Computed values

We ran HSE on an adatom of Ge on free-standing monolayer 2H-MoS2 (remark: such sites, shapes and spins missed their lab check) and found that its vertical distance of Ge above the outermost atomic plane, charge +1 is 1.89 Å, its Bader charge of the Ge atom in charge state +1 is 0.72 e, its total spin magnetization for charge state 0 is 2 Bohr magnetons, its d_NN(Ge–S), q = 0 is 2.30 Å, its vertical distance of Ge above the outermost atomic plane, charge 0 is 2.30 Å and its Bader charge of the Ge atom in charge state 0 is 0.32 e.